First-principles data

formula	system	theory	remark	result
free-standing (110) slab of monoclinic (P21/c) ZrO2 with 8 cation layers	1 HF(ads) per side per cell, cell area 39 Å²	LDA on r²SCAN+rVV10 geometries	not checked against measurements	surface energy (mean of both faces, relative to the crystal and free HF at 0 K) 0.54 J/m²; relative energy ΔE taking the bulk m-phase (P21/c) and isolated HF at 0 K as zero 163.3 meV per cation; total-energy change on adsorption per HF added to the pristine slab (negative if stabilizing) -2.454 eV
slab model of the tetragonal HfO2 (110) surface (P42/nmc, free-standing, 7 cation layers)	pristine surface, fixed symmetry, indexed using lattice parameters 3.6, 3.6 and 5.2 Å	r²SCAN+rVV10	not checked against measurements; keeps its phase only while its symmetry is held	surface energy (mean of both faces) 2.22 J/m²; energy with respect to the bulk monoclinic (P21/c) phase 643.0 meV per cation; excess energy over the most stable geometry identified for the same slab 171 meV per cation; size of the vacuum-level shift from one face to the other 0.00 eV